Calculations on inward diffusion of O at the Ru(10-10) surface (the most weakly bound atom of an adsorbed layer of 4.3 O atoms/nm² (3 per cell), with the others left on the surface, from its most stable site on the surface to that up to 2.15 Å deep) with BEEF-vdW + harmonic transition-state theory on rescaled rev-vdW-DF2 geometries and vibrations (remark: not checked against measurements; rough, as the saddle is mainly a motion of other atoms; the saddle leads to a state with another adatom moved) yield a log₁₀[k(200 °C)/s⁻¹] of -21.2, a log₁₀[k(300 °C)/s⁻¹] of -15.1 and a log₁₀[k(400 °C)/s⁻¹] of -10.9.
Calculations on C on O's site next to La on Hf's site in HfO2 (Pca21) (charge 0, spin 1/2, on the O site with 4 Hf at a mean 2.18 Å, about C1 symmetry, nucleus: C with 1 O at 1.41 Å, 3 Hf at 2.14 to 2.57 Å and 1 La at 2.58 Å, part of the defect and with the most spin) with r²SCAN on HSE06 geometries (remark: the electron may be partly the host's own) yield a net unpaired spin inside the atomic Voronoi polyhedron of 0.593 electrons.
With DFT (r2SCAN), we obtain for a threefold-coordinated Ga atom with one dangling bond and three N neighbours, near the interface between HfO2 and GaN(0001) (0.7 Å into the GaN from interface 1, the Ga face, (0001), of GaN against HfO2, total charge 0, reaction: Ga• + HF → Ga-F + H) (remark: one path at one site in one model; the released atom ends up bonded, not free; not checked against measurements) an E_TS − E_IS of 0.72 eV.
Calculations on strontium replacing zirconium adjacent to fluorine replacing oxygen in monoclinic zirconium dioxide (charge 0, spin 1/2, on the O site with 3 Zr at a mean 2.09 Å, about C1 symmetry, nucleus: F with 2 Zr at 2.09 to 2.23 Å and 1 Sr at 2.30 Å, part of the defect, 3.1 Å from the atom with the most spin) with r²SCAN on HSE06 geometries (remark: this charge is never the stable one) yield a net unpaired spin inside the atomic Voronoi polyhedron of 0.000 electrons.
With DFT (r2SCAN), we obtain for an O atom (bonded to 1 In and 3 Zn; 3.78 Å from the defect) at an O vacancy (charge 0; the missing O was bonded to 1 In and 3 Zn; nearest metals In at 1.9 Å, Zn at 2.0 Å, Zn at 2.3 Å, Zn at 2.4 Å and In at 2.9 Å) in amorphous In-Zn mixed oxide with a molar In-to-Zn ratio of 1:1 (remark: such values missed their lab check; a learned potential made the glass; it may ionize in a larger cell) a ¹⁷O NMR quadrupolar coupling parameter C_Q of 1.89 MHz and a quadrupolar asymmetry of 0.32.
With BEEF-vdW on rev-vdW-DF2 geometries, we obtain for an ordered monolayer of the thiol C11H24S (R-SH → RS* + ½ H2, R = undecyl) on unfunctionalized NiAl(110) (remark: not checked against measurements; a small difference, which magnifies errors) a reaction energy ΔE_r per molecule inserted into the monolayer (from 3.46 to 4.33 molecules/nm², negative if downhill) of -0.4 eV.
With harmonic transition-state theory on rev-vdW-DF2, we obtain for the reaction Al(N(CH3)2)2(acac)* → Al(N(CH3)2)(acac)* + N(CH3)2* on Al/Cu-terminated θ-CuAl2(101) (acac: acetylacetonate) (remark: this method missed its lab check on barriers) a log10 of the forward rate constant in s⁻¹ at 200 °C of 11.3, a log10 of the forward rate constant in s⁻¹ at 300 °C of 11.6, a log10 of the forward rate constant in s⁻¹ at 400 °C of 11.8, a log10 of the reverse rate coefficient in s⁻¹ per surface site at 300 °C, for unit coverages of the reacting species of 8.9 and a common logarithm of the reaction probability per molecule striking the surface from the gas at 300 °C of 0.0.
With rev-vdW-DF2, we obtain for CH2NH2(ads) → CH2NH(ads) + H(ads) on Ti5Si3(0001) with mixed Si/Ti termination (remark: the program warned about an electronic state) a breaking N-H bond distance at the TS of 1.50 Å, an imaginary frequency of the transition state (magnitude, rigid slab) of 1124 1/cm, a net adsorbate charge at the transition state from Bader analysis of -1.03 e and a ZPE correction to the forward barrier of -0.23 eV.
Calculations on an In atom (bonded to 6 O; 2.78 Å from the defect) at an O vacancy holding two H (charge +2; as one H on metal and a hydroxyl; the missing O was bonded to 4 In; nearest metals In at 2.1 Å, In at 2.3 Å, In at 2.3 Å, In at 2.6 Å and Ga at 3.5 Å) in amorphous InGaZnO_x (In/Ga/Zn molar ratio 3/1/2) with HSE06 on r²SCAN geometries (remark: such values missed their lab check, which had only other elements; a learned potential made the glass) yield a C_Q (e²qQ/h) of ¹¹⁵In of -367 MHz.
Calculations on an ordered alloy with Sn on 1 of 8 In sites in InP (F-43m) (neutral In7SnP8 cell of symmetry F-43m, in shear on (111) along [11-2], other stresses relaxed) with DFT (r2SCAN) yield a volumetric strain at a shear strain of 21% of -2.8 %, a volumetric strain at a shear strain of 24.5% of -3.5 %, a volumetric strain at a shear strain of 28% of -4.3 %, a volumetric strain at a shear strain of 31.5% of -5.2 %, a volumetric strain at a shear strain of 35% of -6.1 % and a volumetric strain at a shear strain of 38.5% of -7.1 %.
Calculations on selenium replacing fluorine in rutile magnesium fluoride with DFT (r2SCAN) (remark: the spin is unsure) yield a number of unpaired electrons in the -1 charge state of 0.0, a μ_Se in the PAW sphere at defect charge state q = +4 of 0.50 μ_B, a μ_Se in the PAW sphere at defect charge state q = +2 of 0.51 μ_B, a μ_Se in the PAW sphere at defect charge state q = +1 of 1.04 μ_B and a μ_Se in the PAW sphere at defect charge state q = 0 of 0.54 μ_B.
Calculations on oxygen interstitial close to the amorphous HfO2/amorphous Al2O3 interface (0.1 Å into the amorphous Al2O3 layer from interface #2, charge-0 geometry bonded to 1 Al + 2 Hf + 1 O, charge--2 geometry bonded to 1 Al + 2 Hf) with DFT (r2SCAN) (remark: one site in one model; not converged with the cell's size; the same calculation in HSE06 missed its lab check) yield a trap energy E_T − E_V for the 0/-2 transition, with respect to the a-HfO2 valence band of 0.90 eV.